Computed values

compound, system, theory, remark, infrared intensity per cell for polarization perpendicular to the surface [km/mol]
amorphous SiO₂ with 4.1 OH/nm², "band of the O-H stretch of hydrogen-bonded OH bonded to Si (the higher in wavenumber of 2 such; one mode per cell) at the reacting site before the step (O)2Hf(NEtMe)2* + H2O → (O)2Hf(NEtMe)(OH)* + HNEtMe (earlier: Hf(NEtMe)4 binds at O-H and loses NEtMe as HNEtMe, then the grafted group loses NEtMe as HNEtMe to another O-H), computational cell 1.5 nm² in area", PBEsol, "not checked against measurements; one small patch, and a learned potential made the glass", 4.0